Calculated properties

- InGaZnO4 in a low-density amorphous state at 5.24 g/cm³, Zn atom (bonded to 4 O; 3.37 Å from the defect) at an O vacancy holding one H (charge +1; as H on metal; the missing O was bonded to 2 Ga and 1 Zn; nearest metals Ga at 1.7 Å, Ga at 1.8 Å, Zn at 3.4 Å, Ga at 3.9 Å and In at 3.9 Å): DFT-r2SCAN (remark: not checked against measurements; a learned potential made the glass; without the cell's charged background, about 0.2 eV higher per unit of positive charge; with the core hole its sign may differ) Zn 1s binding energy shift in the initial-state approximation, relative to the Zn mean in the pristine film -0.17 eV, Zn 1s BE shift (initial state only, same atom, defective minus pristine) -0.09 eV